Calculated properties

| compound | space group | functional | remark | formation enthalpy [eV atom⁻¹] |
|---|---|---|---|---|
| monoclinic Ga5AlN6 | Cm, #8 | r²SCAN | doubtful: it includes the strain energy of another functional's geometry | -0.77 |
| Li2CdSiSe4 | I-4 | PBE+D4 | - | -0.79 |
| Ti4AlN3 | P63/mmc | optB88-vdW | doubtful: it includes the strain energy of another functional's geometry | -1.81 |
| GeSi3O8 | Pmm2 | r²SCAN | doubtful: it includes the strain energy of another functional's geometry | -2.63 |
| rhombohedral Sn3Ge2 | R-3m, #166 | r2SCAN+rVV10 | doubtful: it includes the strain energy of another functional's geometry | 0.39 |
| monoclinic Cu2In3 | C2/m, #12 | PET-MAD-S 1.6 (machine-learned potential) | - | 0.11 |
| trigonal Sn2Si4C3Ge3 | P3m1, #156 | rev-vdW-DF2 | - | 0.41 |
| orthorhombic HfTiZr2O8 | C222, #21 | LDA | doubtful: it includes the strain energy of another functional's geometry | -3.73 |
| orthorhombic BaAl2HfO6 | Imm2, #44 | GGA-PBEsol | doubtful: it includes the strain energy of another functional's geometry | -3.08 |
| cubic K2YCuI6 | Fm-3m, #225 | GGA-PBEsol | - | -1.27 |
| monoclinic Y2HfGeO7 | Cm, #8 | r²SCAN | doubtful: it includes the strain energy of another functional's geometry | -3.36 |
| hexagonal Li3Gd2Os | P6_3/mmc, #194 | PBE+U | - | 0.04 |